DFT results

DFT-HSE06 gives Sr5MgSeS5 in Cm (remark: doubtful: it includes the strain energy of another functional's geometry) a ΔE_mix vs. C2/m Sr5MgS6 and C2/m Sr5MgSe6 of 3.728 meV per atom.